r²SCAN+rVV10 run on InHfBr3F2 [Cm, no. 8] finished: energy of formation = -2.17 eV/atom